Computed values

A V_Au⁰ center in FeRh₄AuGa₂ (#123) (supercell size: 32 atoms) was studied in r2SCAN (remark: doubtful: it relaxed to a cell whose proportions differ from the given one's by over 8%), where its DOS near E_F (about ±0.4 eV) equals 0.468 states/eV per atom, its spin polarisation near the Fermi level equals -26.76 %, its net μ_spin per cell equals 20.81 μB and its highest spin moment of any atom equals 3.461 μB. Within r2SCAN, Nb₂Pd₂SiGe (#31) is found to have a DOS near E_F (about ±0.4 eV) of 0.542 states/eV per atom and a mixing enthalpy with respect to Pnma NbPdSi and Pnma NbPdGe of 1.259 meV atom⁻¹. A neutral H interstitial in Sc2Pd8Te (P4/mmm) (33-atom cell) was studied in r2SCAN, where its DOS near E_F (about ±0.4 eV) equals 0.266 states/eV per atom. Within HSE06, Sr5BiAs2 (Fmmm) is found to have a DOS near E_F (about ±0.4 eV) of 0.271 states/eV per atom. Within HISS, a N_Ga⁰ center in Sc₃GaN (#221) (supercell size: 35 atoms) is found to have a DOS near E_F (about ±0.4 eV) of 0.437 states/eV per atom. Mg₂YPd₅ (#139) was studied in PBEsol, where its DOS near E_F (about ±0.4 eV) equals 0.336 states/eV per atom. Within r2SCAN-L, an Au_Cu center in AgCuNiSn (#40) (sublattice concentration 1/8) is found to have a DOS near E_F (about ±0.4 eV) of 0.433 states/eV per atom. Within HSE06, an Oᵢ⁰ center in Sn₂Si₄CGe₅ (#146) (supercell size: 24 atoms) is found to have a DOS near E_F (about ±0.4 eV) of 0.046 states/eV per atom. Within LDA, a neutral Bi-on-Ni antisite in NiBiSe (P213) (24-atom cell) is found to have a DOS near E_F (about ±0.4 eV) of 0.449 states/eV per atom. An As_Cu⁰ center (12-fold site) in CaCu₆As₂ (#123) (supercell size: 36 atoms) was studied in PBEsol, where its DOS near E_F (about ±0.4 eV) equals 0.313 states/eV per atom. A Nᵢ⁰ center in SrMg₃Ag₂ (#191) (supercell size: 36 atoms) was studied in LDA, where its DOS near E_F (about ±0.4 eV) equals 0.465 states/eV per atom. IrSn₂Pb₂ (#30) was studied in PBEsol, where its DOS near E_F (about ±0.4 eV) equals 0.424 states/eV per atom and its mixing enthalpy with respect to P4/nbm IrSn₄ and P4/nbm IrPb₄ equals 13.82 meV atom⁻¹.